Computed values

We ran r2SCAN+D3(BJ)+SOC on Ti substituting for Ta (TiTa) in ordered Ta<sub>0.5</sub>Nb<sub>0.5</sub>N (Cmc2<sub>1</sub>, no. 36) (1/8 substitution) (remark: doubtful: it includes the strain energy of another functional's geometry) and found that its substitutional energy is -0.50 eV.

When Ba substituting for Sr (BaSr) (10-fold site) in As<sub>2</sub>OSr<sub>4</sub> (I4/mmm, no. 139) (1/20 substitution) is calculated with PBEsol+D3(BJ) (remark: doubtful: it includes the strain energy of another functional's geometry), the substitutional energy is -0.03 eV.

When Li substituting for Mg (LiMg) (next to 1 Se and 3 Te) in Mg<sub>3</sub>SeTe<sub>2</sub> (Imm2, no. 44) (1/15 substitution) is calculated with PET-OMat-S+D3(BJ) (machine-learned potential), the substitutional energy is 0.42 eV.

When As substituting for Si in VSi2 (P3112) (1 in 18) is calculated with r2SCAN, the substitutional energy is 0.64 eV.

When Zn substituting for Al in SrAl2Si2 (P-3m1) (1 in 12) is calculated with LDA (remark: doubtful: it includes the strain energy of another functional's geometry), the substitutional energy is 0.51 eV.

We ran PBEsol on Al substituting for Zn (AlZn) in ordered Mg<sub>0.5</sub>Zn<sub>0.5</sub>O (I2<sub>1</sub>2<sub>1</sub>2<sub>1</sub>, no. 24) (-1% (100) epitaxial strain, dopant fraction 1/8) (remark: doubtful) and found that its substitutional energy is -2.42 eV.

When Au substituting for Ni (AuNi) in fluorite-type nickel disilicide (1/8 substitution) is calculated with vdW-DF2 (remark: doubtful: it includes the strain energy of another functional's geometry), the substitutional energy is 2.43 eV.

When Cd substituting for Al (CdAl) in Al<sub>2</sub>Ru (Fddd, no. 70) (1/16 substitution) is calculated with r2SCAN, the substitutional energy is 2.53 eV.

We ran PET-OMat-S (machine-learned potential) on La substituting for Ba in BaMg2Bi2 (P-3m1) (1 in 6) and found that its substitutional energy is 0.40 eV.

When Mn substituting for Cu (MnCu) in stannite Cu<sub>2</sub>GeTe<sub>4</sub>Zn (1/8 substitution) is calculated with LDA (remark: doubtful: it includes the strain energy of another functional's geometry), the substitutional energy is 0.76 eV.

We ran PBEsol on Sn substituting for Sb in Ga2AlAs2Sb (Pmn21) (1 in 4) (remark: doubtful) and found that its substitutional energy is 0.69 eV.

When Cd substituting for Ga (CdGa) in ordered Ga<sub>0.5</sub>Al<sub>0.5</sub>P (P-4m2, no. 115) (1/8 substitution) is calculated with PBE+D3(BJ)-ATM (remark: doubtful), the substitutional energy is 1.63 eV.

We ran PBE on Br substituting for Te (BrTe) in NiAs-type zirconium monotelluride (1/18 substitution) and found that its substitutional energy is 0.85 eV.

When Ge substituting for Si (GeSi) (site 1 of 2) in AuLa<sub>2</sub>Pt<sub>3</sub>Si<sub>4</sub> (C2, no. 5) (1/12 substitution) is calculated with PBEsol, the substitutional energy is 0.40 eV.

We ran PBE+D3(BJ) on As substituting for S (AsS) in MoS<sub>2</sub>Se<sub>2</sub>Ta (P-6m2, no. 187) (1/8 substitution) and found that its substitutional energy is 2.37 eV.

When Na substituting for Li in LiBiCl6 (R-3) (1 in 4) is calculated with SevenNet-l3i5+D3(BJ) (machine-learned potential), the substitutional energy is -0.09 eV.

We ran PET-MAD-S 1.6 (machine-learned potential) on Bi substituting for Pb (BiPb) in GePbSTe (R3m, no. 160) (1/7 substitution) and found that its substitutional energy is 0.98 eV.

When Ga substituting for Zn (GaZn) in Pt<sub>6</sub>SnZn (P4/mmm, no. 123) (1/4 substitution) is calculated with PBE, the substitutional energy is -0.43 eV.

When In substituting for Ge (InGe) (next to 2 Ge and 2 Si) in Ge<sub>5</sub>Si (Cm, no. 8) (+1% (001) epitaxial strain, dopant fraction 1/25) is calculated with LAK (remark: doubtful: it includes the strain energy of another functional's geometry), the substitutional energy is 0.79 eV.

We ran PBEsol on Ga substituting for Ni in NiAs-type NiTe (P63/mmc) (under +0.5% of biaxial strain in the (0001) plane, 1 in 16) and found that its substitutional energy is 0.79 eV.

We ran PBE on Cl substituting for S (ClS) in MgSSe<sub>2</sub>Sn<sub>2</sub> (P-3m1, no. 164) (1/4 substitution) (remark: doubtful) and found that its substitutional energy is 0.22 eV.

When Ga substituting for Ge in HfGeO4 (I41/a) (1 in 4) is calculated with SevenNet-l3i5 (machine-learned potential), the substitutional energy is 1.21 eV.

We ran r2SCAN+D4 on Si substituting for As (site 1 of 3) in Ga3AlAs3Sb (Pmm2) (1 in 12) (remark: doubtful: it includes the strain energy of another functional's geometry) and found that its substitutional energy is 1.66 eV.

When C substituting for N (site 4 of 4) in AlGa3N4 (P3m1) (1 in 16) is calculated with SevenNet-l3i5 (machine-learned potential), the substitutional energy is 2.76 eV.

When P substituting for S (PS) (site 2 of 2) in 4H-zinc sulfide (1/16 substitution) is calculated with PBE (remark: doubtful: it includes the strain energy of another functional's geometry), the substitutional energy is 2.29 eV.

When I substituting for Te (ITe) (next to 6 Ge) in AuGe<sub>2</sub>SbTe<sub>5</sub> (P3m1, no. 156) (1/20 substitution) is calculated with PBE, the substitutional energy is -0.17 eV.

We ran LDA on Os replacing Ru in filled skutterudite EuRu4P12 (1 out of 8) and found that its substitutional energy is 0.34 eV.

We ran r2SCAN on Pb substituting for Y (PbY) in Ga<sub>2</sub>InN<sub>4</sub>Y (I-4, no. 82) (1/4 substitution) and found that its substitutional energy is 5.12 eV.

We ran PET-OMat-S (machine-learned potential) on S substituting for Se in 1T-TiSe2 (P-3m1) (1 in 18) (remark: doubtful: it includes the strain energy of another functional's geometry) and found that its substitutional energy is -0.28 eV.

We ran PBEsol on Al substituting for Pb (AlPb) in cubic Laves phase Au<sub>2</sub>Pb (1/8 substitution) and found that its substitutional energy is 0.63 eV.

When P substituting for S (PS) in ordered SnS<sub>1.5</sub>Te<sub>0.5</sub> (R-3m, no. 166) (1/12 substitution) is calculated with PBEsol, the substitutional energy is 1.53 eV.

We ran PET-OMat-S (machine-learned potential) on In substituting for Ge (InGe) (site 1 of 2) in ordered Hf<sub>0.5</sub>Zr<sub>0.5</sub>GeO<sub>4</sub> (C2, no. 5) (1/4 substitution) and found that its substitutional energy is 2.56 eV.